Calculated properties

When a surface O atom (bonded to Si, and to Ga of the adsorbate; accepting an H bond from O; 0.3 Å below the adsorbate-free surface's top heavy atom) beside the adsorbed product of the step O-GaMe2* + O3 → O-GaMe(CH2-OOOH)* (earlier: GaMe3 binds at O-H and loses Me as CH4) on α-cristobalite SiO2(101) with 4.9 single silanols per nm² (coverage 0.61 per nm²) is calculated with HSE06 ΔSCF on r²SCAN+rVV10 geometries (remark: its lab check passed, but had no case like this; the product may have lower forms), the BE(O 1s) relative to E_vac of the surface prior to adsorption (single-line experimental calibration) is 536.83 eV and the oxygen 1s core-electron binding energy shift (ΔCEBE) from the same level in the substrate is -1.12 eV.
When *NH2NH → *NH2N + *H over Cu(111) is calculated with optB88-vdW//rev-vdW-DF2 (remark: the same calculation in rev-vdW-DF2 missed its lab check), the Ea from the adsorbed reactant is 1.54 eV.
We ran r²SCAN+rVV10 on the reaction SiH4(g) → SiH3* + H* (dissociative adsorption) at two neighbouring atoms of a step's edge (bare Si and bare Si) on otherwise H-covered 4H-SiC(000-1) with bilayer steps (2.62 nm² cell) (remark: its electronic state is in doubt) and found that its transition-state interatomic distance of the Si–Si bond made in the reaction is 3.01 Å, its d(H–Si) at the TS (bond formed) is 2.43 Å, its R(Si-H) in the transition-state geometry, bond broken is 1.53 Å and its lower bound on the imaginary frequency of the transition state is 131 cm^-1.
We ran RPBE//r²SCAN+rVV10 on the etch step *ReBr + *Br → ReBr2(g) (the Re is an adatom, and takes Br from the terrace) on Re(0001) with 3.8 Br per nm² on its terrace (1.05 nm² cell) (remark: not checked against measurements; a higher saddle may lie on the way; the open-shell product is less sure) and found that its overall barrier including desorption (largest rise from any state to a later one) is 4.61 eV.
We ran DFT (LDA) on Pca2_1 ZrO2:Ge (6.25% of cation sites) with the dopants placed in successive adjacent cation planes perpendicular to the polar phase's c axis (fully relaxed Zr30Ge2O64 supercell, single-domain, x_1 along the long axis and x_3 along P, with P referenced to fluorite) (remark: not checked against measurements) and found that its d33,f (clamped film, along c) is -4.89 pm/V.
We ran LAK on r²SCAN geometries on a Zn atom (neighbours O at 1.93, 1.99, 2.00 and 2.24 Å; H at 1.70 Å; nearest metal Zn at 2.78 Å; 1.7 Å from the defect) at interstitial H (charge 0; as H on metal; nearest metals Zn at 1.7 Å, Zn at 1.7 Å, Zn at 2.6 Å, Zn at 3.3 Å and Ga at 3.4 Å) in amorphous phase of In-Ga-Zn-O with 1:3:6 cation stoichiometry (remark: a learned potential made the glass; the structure isn't a minimum in HSE06; the isotropic part lacks core polarization; this form is never the stable one in HSE06) and found that its Fermi contact term a_iso for ⁶⁷Zn is -52.4 MHz, its smallest-magnitude principal component of the zinc-67 hyperfine interaction is -40.8 MHz, its ⁶⁷Zn hyperfine principal value (intermediate in magnitude) is -47.0 MHz and its principal ⁶⁷Zn HFCC (largest in magnitude) is -69.5 MHz.
When an O vacancy with added NH (charge +2; 1.4 Å into the amorphous InGaZnO4 from the interface; nearest its centre are N at 1.4 Å, H at 1.4 Å and O at 1.8 Å) in a stack of a-Al2O3 on a-InGaZnO4 is calculated with PBEsol on HSE06 geometries (remark: atoms' shifts narrowly missed their lab check; one small model of the interface; includes a wider rearrangement of the stack; the passivant doesn't stay bonded at the defect), the mean initial-state O 1s core-level shift (CLS) in binding energy due to the defect for 2 atoms at 3.7 Å from its centre (higher in value of 2 inequivalent sets there) is 0.47 eV, the defect-induced initial-state Al 2p core-level shift for one atom 3.7 Å from the defect center is 1.26 eV, the defect-induced initial-state Al 2p core-level shift for one atom 3.8 Å from the defect center is 1.05 eV and the defect-induced initial-state In 3d core-level shift for one atom 4.4 Å from the defect center is 0.46 eV.
When pyrite-type OsO2 (r2SCAN-relaxed structure) is calculated with PBEsol + Boltzmann transport with a constant mean free path (remark: the same calculation in r2SCAN missed its lab check), the ordinary Hall coefficient R0 in the weak-field limit at 295 K (negative for electron-like carriers) is 5.76 ×10⁻¹⁰ m³/C.